Ag1 Lu1 Si1 (P-62m) | r2SCAN | formation energy: -0.59 eV/atom
Al1 Pt1 Ti2 (P4/mmm) | r2SCAN | formation energy: -0.79 eV/atom
Mo2 Ta1 Ti1 (Fm-3m) | r2SCAN | formation energy: -0.10 eV/atom
Au1 Ge1 Sr2 (P4/mmm) | r2SCAN | formation energy: -0.67 eV/atom
Mn4 Ru1 W1 (F-43m) | r2SCAN | formation energy: 0.14 eV/atom
Ag1 Rh2 Zn9 (P4/mmm) | r2SCAN | formation energy: -0.25 eV/atom
Bi2 Hf1 Mg1 Pt2 (I-42d) | r2SCAN | formation energy: -0.72 eV/atom
CrSO4·5H2O (P-1) | r2SCAN+U+rVV10 | formation energy: -1.27 eV/atom